| crystal | symmetry | method | calculated Eg [eV] |
|---|---|---|---|
| InNbF₆ | R3̄m, rhombohedral | hybrid DFT (HSE06) | 4.71 |